First-principles data

[r2SCAN+rVV10] Cl-covered Au(111) at a coverage of 20.6 Cl atoms/nm², starting from the clean surface, removal of one surface atom as AuCl2(g), 0.87 nm² slab cell (remark: not checked against measurements; a lower structure may exist; a rebuilt layer, which a real surface needn't reach; an upper bound): removal energy (at the easiest site found, with any ligands taken from the surface) = 2.04 eV
[RPBE//r2SCAN+rVV10] F-covered GaAs(110) at a coverage of 3.0 F atoms/nm², starting from the clean surface, removal of one surface atom as AsF3(g), 1.35 nm² slab cell (remark: not checked against measurements; a rebuilt layer, which a real surface needn't reach; an upper bound): removal energy (at the easiest site found, with any ligands taken from the surface) = 3.03 eV
[r2SCAN+rVV10] diamond(111), with one H on each top C atom, after adsorbing 9.1 O per nm², removal of one surface atom as CO(g), 0.88 nm² cell (remark: not checked against measurements; an upper bound): removal energy (at the easiest site found, with any ligands taken from the surface) = 5.28 eV
[r2SCAN+rVV10] monolayer MoS2 with 8.6 H per nm² adsorbed, removal of one surface atom as H2S(g), 1.40 nm² slab cell (remark: not checked against measurements; a rebuilt layer, which a real surface needn't reach; an upper bound): removal energy (at the easiest site found, with any ligands taken from the surface) = -0.79 eV
[HSE06//r2SCAN+rVV10] OH-terminated amorphous InGaZnO4 (restructured, HCl uptake of 6.9 molecules nm⁻²), removal of one surface atom as InCl3(g), 1.16 nm² slab cell (remark: not checked against measurements; a rebuilt layer, which a real surface needn't reach; an upper bound; one patch of a glass that a learned potential made): removal energy (at the easiest site found, with any ligands taken from the surface) = 2.53 eV
[RPBE//r2SCAN+rVV10] S-covered Cu(100) at a coverage of 1.0 S atoms/nm², starting from the clean surface, removal of one surface atom as Cu(g), 1.01 nm² slab cell (remark: not checked against measurements; an upper bound): removal energy (at the easiest site found, with any ligands taken from the surface) = 3.65 eV
[RPBE//r2SCAN+rVV10] initially bare rutile GeO2(110), after replacing 2.8 O per nm² by 2 F each, removal of one surface atom as GeF4(g), 1.07 nm² cell (remark: not checked against measurements; an upper bound; sensitive to the slab's thickness): removal energy (at the easiest site found, with any ligands taken from the surface) = 1.53 eV
[RPBE//r2SCAN+rVV10] (001) face of fluorinated anatase TiO2 with terminal F at 4.7 nm⁻² and a HF coverage of 1.6 nm⁻², removal of one surface atom as H2O(g), 1.28 nm² slab cell (remark: not checked against measurements; a rebuilt layer, which a real surface needn't reach; an upper bound): removal energy (at the easiest site found, with any ligands taken from the surface) = 0.59 eV